Computed values

With PBE+D3(BJ), we obtain for trigonal WMoSe2Te2 [No. 156] a mean electron effective mass of 0.45 electron masses.